Calculated properties

DFT (r2SCAN) predicts that SrYO (No. 12) has a density of states within about 0.4 eV of the Fermi energy of 0.671 states/eV per atom. vdW-DF3-opt2 gives In on the Mg site (InMg) (site 1 of 2) in Mg₃Pt₁₂Ag (No. 123) (1 in 6) a density of states within about 0.4 eV of the Fermi energy of 0.780 states/eV per atom. r2SCAN+SOC gives Ga₇Al₇O₁₃F (No. 146) a density of states within about 0.4 eV of the Fermi energy of 0.096 states/eV per atom. DFT-PBEsol predicts that Ag substituting for Rh in TiRh3 (Pm-3m) (1 in 24) has a density of states within about 0.4 eV of the Fermi energy of 0.862 states/eV per atom. MACE-MPA-0 (machine-learned potential) predicts that Pb substituting for P (site 1 of 5) in BeP2 (C2/c) (1 in 16) has a ΔE_sub of 2.32 eV. OFR2 gives Ba₂Bi₂O₂Te₃ (No. 12) a theoretical E_g (direct) of 1.424 eV. DFT-PBEsol gives Sc₃Cu₂Zn (No. 123) a density of states within about 0.4 eV of the Fermi energy of 0.853 states/eV per atom. PBEsol+DMFT predicts that a neutral Mg vacancy in Mg2VRh5B2 (P4/mbm) (40-atom cell) has a highest long-lived on-site d-electron moment in the paramagnetic (PM) phase of 0.387 μ_B and a max. instantaneous d moment of 1.831 μ_B. r2SCAN+rVV10 gives P on the S site (P_S) in K₂CuVS₄ (No. 70) (1 in 16) a M_tot per cell of 1 μ_B and a highest spin moment of any atom of 0.304 μ_B. hybrid DFT (HSE06) predicts that Se substituting for Cl (4-fold site) in RbCl3 (R-3m) (1 in 24) (remark: doubtful: the run may have ended in a false, metastable or unconverged electronic or spin state) has a theoretical max. energy gap near E_F of 2.481 eV and a theoretical occupied-unoccupied gap of 0.000 eV. hybrid DFT (HSE06) gives Zn on the Pd site (ZnPd) (next to 4 Pd and 8 Pt) in IrPt₄Pd₃ (No. 12) (1 in 12) a density of states within about 0.4 eV of the Fermi energy of 0.934 states/eV per atom. r2SCAN+rVV10 gives W substituting for Sn in chalcopyrite CdSnP2 (I-42d) (1 in 8) a M_tot per cell of 2 μ_B and a highest spin moment of any atom of 0.980 μ_B.